K2LiV5O14·5H2O (No. 2) by DFT-HSE06 → computed band gap 3.73 eV
NpAsS (No. 11) by DFT-HSE06 → computed band gap 0.00 eV
BaTh2P3 (No. 194) by DFT-HSE06 → computed band gap 0.00 eV
CaAu2Al3 (C2/m) by DFT-r2SCAN → computed band gap 0.00 eV